compound & space group & system & theory & remark & result \\
\hline
barium palladium silicide (BaPdSi$_2$) & Pmmn & (011) face, terminated by Ba over Si & DFT-r2SCAN & - & surface energy per unit area 1.04 J/m² \\
Pt2SnS6 & C2/m & Pt vacancy, in the growth that favours it most & r²SCAN+rVV10 with HSE06 band edges & - & E$_{form}$ (E$_F$ at midgap) 2.91 eV \\
m-hafnium oxide & - & Al$_{\mathrm{Hf}}$–Ba$_{\mathrm{Hf}}$ center & DFT-HSE06 & - & total magnetisation (charge state -3) 0 Bohr magnetons \\
NpPd3 & Pm-3m & (100) surface, ending in 2 Pd over NpPd & DFT-r2SCAN & - & work function φ 4.64 eV \\
rubidium manganese oxide (RbMnO$_2$) & P$\bar{1}$ & (100) face, terminated by Rb over Rb and Rb, from the bulk band edges & r²SCAN+U & - & electron affinity (EA) -0.41 eV \\
beta-silicon nitride & - & Hf$_{\mathrm{Si}}$–V$_{\mathrm{Si}}$ center & DFT-HSE06 & Hf_Si–v_Si(0) can rearrange into a lower defect; the host may rearrange around Hf_Si–v_Si(0); Hf_Si–v_Si can rearrange into a lower defect; v_Si can rearrange into a lower defect & binding energy of the complex (p-type limit, E$_F$ = E$_v$, positive means attraction) 1.82 eV; binding energy of the complex (neutral defects, positive means attraction) 1.82 eV \\
wolframite-type gallium tantalate & - & Si$_{\mathrm{Ga}}$ & r²SCAN with HSE06 band edges & - & zero-phonon energy for hole capture at a centre of charge 0 4.49 eV; relaxation energy for hole capture in charge state 0 1.11 eV; mean phonon energy of the q → q + 1 hole-capture transition with q = 0 67 meV; lower-bound Huang-Rhys factor for capture of a hole by the defect with charge 0 16.7; classical barrier height E$_b$ for nonradiative h⁺ capture at q = 0 2.56 eV; emission peak energy for radiative hole capture in charge state 0 3.38 eV \\
scheelite-type scandium vanadate(112) surface & I4$_1$/a & terminated by O over 2 O & DFT-r2SCAN & - & energy of filled surface states above the top of the valence band 0.25 eV; isotropic part of the surface stress tensor (positive for tension) 1.2 N/m \\